{"formula": "monoclinic HfO2", "sg": "P21/c", "case": "C on O's site next to interstitial Cu, charge 0, spin 1/2, on the O site with 4 Hf at a mean 2.20 Å, about C1 symmetry, nucleus: Cu with 1 C at 1.87 Å, 2 O at 1.91 to 1.98 Å and 3 Hf at 2.59 to 2.72 Å, part of the defect, 1.87 Å from the atom with the most spin", "xc": "r²SCAN on HSE06 geometries", "remark": "transition-metal guests' couplings missed their lab check; much of the isotropic part may be the PAW potential's error; the orbital term is left out, and may be large", "⁶³Cu isotropic hyperfine constant [MHz]": -119}
{"formula": "cubic BN", "case": "copper atom occupying a boron lattice site, charge 0, spin 1, about C2v symmetry, nucleus: Cu with 4 N at 1.79 to 1.82 Å, part of the defect and with the most spin", "xc": "HSE06", "remark": "transition-metal guests' couplings missed their lab check; much of the isotropic part may be the PAW potential's error; the orbital term is left out, and may be large", "⁶³Cu isotropic hyperfine constant [MHz]": -203}
{"formula": "low quartz (SiO2)", "case": "Cu(i)-Ge(Si), charge +2, spin 1/2, about C1 symmetry, nucleus: Cu with 4 O at 1.88 to 2.24 Å, part of the defect and with the most spin", "xc": "HSE06", "remark": "transition-metal guests' couplings missed their lab check; much of the isotropic part may be the PAW potential's error; the orbital term is left out, and may be large", "⁶³Cu isotropic hyperfine constant [MHz]": 90.6}
{"formula": "α-Al2O3", "sg": "R-3c", "case": "Mg on Al's site next to interstitial Cu, charge -1, spin 1/2, about C3 symmetry, nucleus: Cu with 2 Al at 2.12 to 2.35 Å and 6 O at 2.14 to 2.18 Å, part of the defect, 2.12 Å from the atom with the most spin", "xc": "r²SCAN on HSE06 geometries", "remark": "transition-metal guests' couplings missed their lab check; this charge is never the stable one", "⁶³Cu isotropic hyperfine constant [MHz]": 2384, "dipolar ⁶³Cu hyperfine coupling A_dip (A∥ = A_iso + 2A_dip) [MHz]": 77.3}